Calculated properties

- HgCd2Te3 [Imm2]: r²SCAN formation energy -0.44 eV per atom
- AsCl5 [P63/mmc]: LDA formation energy -0.62 eV per atom
- Ca3Ag2AsP3 [Cm]: PET-OMAD-S (machine-learned potential) formation energy -0.71 eV per atom
- ordered Hf0.75Ti0.25Se2 [R-3m]: rev-vdW-DF2 formation energy -1.28 eV per atom
- VMn [Imma]: RPA@r2SCAN formation energy -0.20 eV per atom
- Pb4TaNbO9 [P3c1]: r²SCAN formation energy -2.09 eV per atom
- Ga4Al3N2As5 [Imm2]: r²SCAN formation energy -0.39 eV per atom
- Nb3V3Fe2 [Fmmm], Fmmm ordering, 50% unlike pairs: PBEsol formation energy -0.02 eV per atom
- MgZn5S4Te2 [R3]: PBEsol formation energy -0.74 eV per atom
- NaBe2Zn2P3 [R3m], R3m ordering, 67% unlike pairs: PBEsol formation energy -0.26 eV per atom
- NbWMoSe6 [Cm]: optPBE-vdW (remark: doubtful: it includes the strain energy of another functional's geometry) formation energy -0.67 eV per atom
- InGaCdO4 [R3m]: rVV10 (remark: doubtful: it includes the strain energy of another functional's geometry) formation energy -1.63 eV per atom
- MnNi2Ga3 [P4/mmm]: HSE06 (remark: not the ground state) formation energy -0.33 eV per atom
- CoPtNi2Si4 [I4mm]: MS-B86bl (remark: doubtful: it includes the strain energy of another functional's geometry) formation energy -0.31 eV per atom
- As2SSe2 [C2/m]: PET-OMAD-S+D3(BJ) (machine-learned potential) formation energy -0.16 eV per atom
- LaYO3 [R-3], R-3 ordering, 50% unlike pairs: PBEsol formation energy -3.52 eV per atom
- NbPtSTe3 [P3m1]: HSE06 (remark: doubtful: it includes the strain energy of another functional's geometry) formation energy -0.55 eV per atom
- FePt6Pd [I4/mmm]: MACE-MPA-0 (machine-learned potential) formation energy -0.12 eV per atom
- MnCu2Ga [P4/mmm]: LDA (remark: not the ground state; doubtful: it relaxed to a cell whose proportions differ from the given one's by over 8%) formation energy 0.01 eV per atom
- Sr2CuN2O8 [C2/m]: LDA (remark: doubtful: it includes the strain energy of another functional's geometry) formation energy -1.50 eV per atom
- TlInMnSnI6 [R3]: r²SCAN formation energy -0.77 eV per atom
- Ti3S5 [C2/c]: r²SCAN formation energy -1.54 eV per atom
- CdGe2O5 [P-1]: PBEsol+D3(BJ) (remark: doubtful: it includes the strain energy of another functional's geometry) formation energy -1.62 eV per atom
- IrInS4 [P2/m]: r2SCAN+D3(BJ)-ATM+SOC formation energy -0.58 eV per atom